Calculated properties

solid Ti(C10H18N2P)3 (C10H18N2P has SMILES CC(C)(C)c1n[n-]c(C(C)(C)C)p1), molecular crystal, sp. gr. P-1, Z_prim = 2, one ordered configuration of the disordered crystal by rev-vdW-DF2 => d_avg(Ti–N) 2.043 angstrom, min. intermol. P-H dist. 2.88 angstrom, min. intermol. C-H dist. 2.78 angstrom, minimum intermolecular H–H distance 2.26 angstrom